{"formula": "SiH2(NHtBu)2 adsorbed on bare TiN(100)", "case": "molecular adsorption, coverage 0.56 nm⁻²", "xc": "vdW-DF2", "remark": "the same calculation in r2SCAN+rVV10 missed its lab check", "E_ads (negative for stable adsorption) [eV]": -1.39}
{"formula": "N2O on clean β-Ga2O3(010)", "case": "molecular adsorption, coverage 0.73 nm⁻²", "xc": "ωB97M-V//r2SCAN+rVV10", "remark": "the surface is metastable, as it has a lower form", "E_ads (negative for stable adsorption) [eV]": -0.62}